Simulation summary

DyFeTeO₆ [No. 163] by r2SCAN+U → electron effective mass m* 20.00 m0
Zr2FeP2 [C2/m] by r2SCAN meta-GGA → minimum iron–phosphorus bond distance d_min 2.25 angstrom, minimum zirconium–iron bond distance d_min 2.62 angstrom, minimum zirconium–phosphorus bond distance d_min 2.64 angstrom
CaPt4Ga6 [P-6m2] by r2SCAN meta-GGA → average Bader volume of Ca 13.6 Å^3, average Bader volume of Pt 22.9 Å^3, average Bader volume of Ga 13.6 Å^3
La₅CoSb₂ [No. 55] by r2SCAN+rVV10 → average imaginary part of the interband relative permittivity (800–2500 nm) 29